Calculated properties

When a vanadium-for-Sn substitution in monoclinic Ag<sub>2</sub>SnSe<sub>3</sub> [Cm] (1 in 6) is calculated with r2SCAN+rVV10, the total spin magnetic moment of the cell is 1 μB and the maximum spin magnetic moment on a single atom is 1.160 μB.
When a neutral vacancy on the Zn sublattice (VZn) (site 3 of 3) in rhombohedral Cd<sub>3</sub>HgZn<sub>3</sub>S<sub>7</sub> [R3m] (42-atom cell) is calculated with r2SCAN (remark: doubtful: the moment doesn't fit the electron count, so bands are partly filled on this k-mesh), the total spin magnetic moment of the cell is 1.785 μB and the maximum spin magnetic moment on a single atom is 0.305 μB.
We ran PBEsol on an Er-for-Al substitution (ErAl) in Rh2O3(II)-type Al<sub>2</sub>O<sub>3</sub> (1 in 16) and found that its total spin magnetic moment of the cell is 3 μB and its maximum spin magnetic moment on a single atom is 2.859 μB.
When a Ru-for-Fe substitution (RuFe) in tetragonal FeF<sub>3</sub> [I4<sub>1</sub>/amd] (1 in 8) is calculated with r2SCAN+rVV10, the total spin magnetic moment of the cell is 4 μB and the maximum spin magnetic moment on a single atom is 4.151 μB.
We ran PBEsol on Lu substituting for Sr in SrWO4 [C2/c] (1 in 4) (remark: doubtful: the cell isn't fully relaxed) and found that its total spin magnetic moment of the cell is 0.708 μB and its maximum spin magnetic moment on a single atom is 0.194 μB.
We ran optB88-vdW on a neutral vacancy on the O sublattice (v<sub>O</sub>) in rhombohedral TiVO<sub>3</sub> [R3c] (40-atom cell) and found that its total spin magnetic moment of the cell is 0.000 μB and its maximum spin magnetic moment on a single atom is 2.187 μB.
We ran r2SCAN+rVV10 on a Re-for-Zn substitution (ReZn) in ZnTe (1 in 16) and found that its total spin magnetic moment of the cell is 1 μB and its maximum spin magnetic moment on a single atom is 0.595 μB.
When a Li-for-Zn substitution (LiZn) (next to 4 S) in rhombohedral ordered Mg<sub>0.5</sub>Zn<sub>0.5</sub>S<sub>0.75</sub>Se<sub>0.25</sub> [R3m] (1 in 8) is calculated with r2SCAN (remark: doubtful: the moment doesn't fit the electron count, so bands are partly filled on this k-mesh), the total spin magnetic moment of the cell is 0.555 μB and the maximum spin magnetic moment on a single atom is 0.050 μB.
When V substituting for Sn in Cu2HgSnTe4 [I-42m] (1 in 4) is calculated with PBEsol (remark: doubtful: the moment doesn't fit the electron count, so bands are partly filled on this k-mesh), the total spin magnetic moment of the cell is 0.898 μB and the maximum spin magnetic moment on a single atom is 1.399 μB.
We ran r2SCAN on a Pd-for-Ni substitution (PdNi) in D019 Ni<sub>3</sub>In (1 in 18) (remark: doubtful) and found that its total spin magnetic moment of the cell is 4.564 μB.
When a C-for-N substitution (CN) (7-fold site) in monoclinic Li<sub>4</sub>Sr<sub>3</sub>Si<sub>2</sub>N<sub>6</sub> [C2/m] (1 in 18) is calculated with TASK, the total spin magnetic moment of the cell is 1 μB and the maximum spin magnetic moment on a single atom is 0.372 μB.
We ran HSE06 on a neutral vacancy on the Hg sublattice (VHg) (site 1 of 2) in rhombohedral Hg<sub>2</sub>Zn<sub>5</sub>S<sub>6</sub>Te [R3m] (42-atom cell) (remark: doubtful) and found that its total spin magnetic moment of the cell is 0.000 μB.
When a neutral Ru vacancy in CrRuFeGe [R3m] (32-atom cell) is calculated with TM (remark: doubtful: the moment doesn't fit the electron count, so bands are partly filled on this k-mesh), the total spin magnetic moment of the cell is 0.605 μB and the maximum spin magnetic moment on a single atom is 1.998 μB.
When neutral interstitial Cu (Cu<sub>i</sub>) in tetragonal Ag<sub>2</sub>MnGeS<sub>4</sub> [I-4] (32-atom cell) is calculated with WC (remark: doubtful), the total spin magnetic moment of the cell is 0.333 μB and the maximum spin magnetic moment on a single atom is 4.231 μB.
When a neutral Cu interstitial in SrSiV2O8 [P-3] (36-atom cell) is calculated with PBEsol, the total spin magnetic moment of the cell is 1 μB.
We ran HSE06 on a Lu-for-Sn substitution (LuSn) in tetragonal SnS<sub>2</sub> [I4<sub>1</sub>/amd] (1 in 8) (remark: doubtful) and found that its total spin magnetic moment of the cell is 0.000 μB and its maximum spin magnetic moment on a single atom is 0.000 μB.